{"formula": "FeGeTe3", "sg": "#148", "xc": "r²SCAN+rVV10", "remark": "the magnetic order is undecided", "net spin moment [μB/atom]": 0.00}
{"formula": "SnCr5", "sg": "#164", "xc": "DFT (PBEsol)", "net spin moment [μB/atom]": 0.33}
{"formula": "NbLiRb2O4", "sg": "#36", "xc": "r2SCAN meta-GGA", "net spin moment [μB/atom]": 0.00}
{"formula": "Ga3MnAc", "sg": "#221", "xc": "SCAN", "net spin moment [μB/atom]": 0.00}
{"formula": "PtO7N2", "sg": "#77", "xc": "r²SCAN+rVV10", "net spin moment [μB/atom]": 0.00}
{"formula": "MgPdV2O6", "sg": "Amm2", "xc": "r²SCAN+U", "remark": "the magnetic order is undecided", "net spin moment [μB/atom]": 0.20}
{"formula": "Al5Au2Mg3", "sg": "#2", "xc": "r2SCAN meta-GGA", "net spin moment [μB/atom]": 0.00}
{"formula": "IrLuO4", "sg": "#58", "xc": "HSE06 hybrid DFT", "net spin moment [μB/atom]": 0.00}
{"formula": "Ni2NbO5", "sg": "Pbcn", "xc": "HSE06 hybrid DFT", "remark": "the magnetic order is undecided", "net spin moment [μB/atom]": 0.00}
{"formula": "SnMnMg2O6", "sg": "#193", "xc": "r²SCAN+U+rVV10", "net spin moment [μB/atom]": 0.00}
{"formula": "Pd2Mg", "sg": "#62", "xc": "r2SCAN meta-GGA", "net spin moment [μB/atom]": 0.00}
{"formula": "RuCo5La4", "sg": "#5", "xc": "r2SCAN meta-GGA", "net spin moment [μB/atom]": 0.00}
{"formula": "VSn3O5", "sg": "#12", "xc": "r²SCAN+U+rVV10", "remark": "the magnetic order is undecided", "net spin moment [μB/atom]": 0.00}
{"formula": "VMg3O4", "sg": "#65", "xc": "HSE06 hybrid DFT", "net spin moment [μB/atom]": 0.00}
{"formula": "La3InO6", "sg": "P21/c", "xc": "r2SCAN meta-GGA", "net spin moment [μB/atom]": 0.00}
{"formula": "BiAl2Sb", "sg": "#122", "xc": "r²SCAN+rVV10", "net spin moment [μB/atom]": 0.00}
{"formula": "Sn3AlSb3", "sg": "#164", "xc": "r²SCAN+rVV10", "net spin moment [μB/atom]": 0.00}
{"formula": "NiSc3O6", "sg": "R3", "xc": "r²SCAN+U", "remark": "the magnetic order is undecided", "net spin moment [μB/atom]": 0.10}
{"formula": "Au5BO4", "sg": "P2/c", "xc": "r2SCAN meta-GGA", "net spin moment [μB/atom]": 0.00}
{"formula": "BaZn4O5", "sg": "Pca21", "xc": "r2SCAN meta-GGA", "net spin moment [μB/atom]": 0.00}
{"formula": "NbLaS4", "sg": "#13", "xc": "r²SCAN+rVV10", "net spin moment [μB/atom]": 0.00}
{"formula": "SnCa3", "sg": "#221", "xc": "r2SCAN meta-GGA", "net spin moment [μB/atom]": 0.00}
{"formula": "o-MnLiO2", "xc": "HSE06 hybrid DFT", "net spin moment [μB/atom]": 0.00}
{"formula": "Bi2IrO5", "sg": "P2/c", "xc": "r²SCAN+rVV10", "net spin moment [μB/atom]": 0.00}